First-principles data

We ran HSE06 on a substitutional Au dopant in elemental silicon (charge +1, spin 1, about Cs symmetry, nucleus: Au with 4 Si at 2.44 to 2.47 Å, part of the defect and with the most spin) (remark: transition-metal guests' couplings missed their lab check; the ground state is unsure; the orbital term is left out, and may be large) and found that its ¹⁹⁷Au isotropic hyperfine coupling constant is -41.9 MHz and its gold-197 anisotropic hf parameter b (A∥ = a + 2b) is -9.05 MHz.